Crystal	Symmetry	Functional	Calculated minimum direct energy gap [eV]
Rb3LiZn2Mo4O16	I-42d	HSE06	5.67
Ce2Ac2O7	Fd-3m	HSE06	4.12
Zn2GeSiAs4	I-4	HSE06	1.59
FeReO5	P4/n	r2SCAN+U+rVV10	2.14